Simulation summary

LiPdIO6 in P-31c by r2SCAN -> nearest neighbours (I–O) 1.90 Å, nearest neighbours (Pd–O) 1.99 Å, nearest neighbours (Li–O) 2.23 Å
calcium gold indium nitride Ca4AuInN2 in Amm2, no. 38 by r2SCAN -> nearest neighbours (Ca–N) 2.37 Å, nearest neighbours (Au–In) 2.77 Å
sodium plutonium oxide Na2PuO4 in Pbam, no. 55 by r2SCAN+U -> nearest neighbours (Pu–O) 1.87 Å, nearest neighbours (Na–O) 2.33 Å
RaSrN4 in C2 by r2SCAN -> nearest neighbours (N–N) 1.24 Å, nearest neighbours (Sr–N) 2.52 Å, nearest neighbours (Ra–N) 2.73 Å
Fr3RhH6 in Fm-3m by r2SCAN -> nearest neighbours (Rh–H) 1.67 Å, nearest neighbours (Fr–H) 2.97 Å
La3Os intermetallic in Pnma, no. 62 by r2SCAN -> nearest neighbours (La–Os) 2.70 Å
titanium indium carbide Ti4InC3 in P63/mmc, no. 194 by r2SCAN -> nearest neighbours (Ti–C) 2.07 Å, nearest neighbours (Ti–In) 3.03 Å
lithium barium indium antimonide Li4Ba2InSb3 in P-4m2, no. 115 by r2SCAN+rVV10 -> nearest neighbours (Li–Sb) 2.70 Å, nearest neighbours (Li–In) 2.86 Å, nearest neighbours (Ba–Sb) 3.57 Å
CsNpPo2 in P63/mmc, no. 194 by r2SCAN+rVV10 -> nearest neighbours (Np–Po) 3.26 Å, nearest neighbours (Cs–Po) 3.85 Å
Zr4TiCu intermetallic in P4/mmm, no. 123 by r2SCAN -> nearest neighbours (Zr–Cu) 2.85 Å, nearest neighbours (Zr–Ti) 3.04 Å
K2HgSiTe4 in I-42m by r2SCAN+rVV10 -> nearest neighbours (Si–Te) 2.55 Å, nearest neighbours (Hg–Te) 2.87 Å, nearest neighbours (K–Te) 3.52 Å
Mg2Co3Ni intermetallic in R-3m, no. 166 by r2SCAN -> nearest neighbours (Co–Co) 2.37 Å, nearest neighbours (Co–Ni) 2.45 Å, nearest neighbours (Mg–Ni) 2.79 Å
Cu2Fe5(PO4)6 in P-1 by r2SCAN+U -> nearest neighbours (P–O) 1.50 Å, nearest neighbours (Fe–O) 1.86 Å, nearest neighbours (Cu–O) 1.92 Å
thallium cobalt chromium chloride TlCoCrCl6 in C2, no. 5 by r2SCAN+U+rVV10 -> nearest neighbours (Cr–Cl) 2.36 Å, nearest neighbours (Co–Cl) 2.43 Å, nearest neighbours (Tl–Cl) 3.14 Å
Zr2Fe2Co15 intermetallic in R-3m, no. 166 by r2SCAN -> nearest neighbours (Co–Co) 2.34 Å, nearest neighbours (Fe–Fe) 2.39 Å, nearest neighbours (Zr–Co) 2.83 Å
potassium thorium tin telluride K2Th2SnTe6 in C2/m, no. 12 by r2SCAN+rVV10 -> nearest neighbours (Th–Te) 3.13 Å, nearest neighbours (Sn–Te) 3.19 Å, nearest neighbours (K–Te) 3.50 Å